DFT results

Within HSE03, AlIn2Ga3As6 [Cm] (remark: doubtful: it includes the strain energy of another functional's geometry) is found to have a ΔE_mix vs. R3m InGaAs2 and R3m AlGaAs2 of -2.126 meV/atom.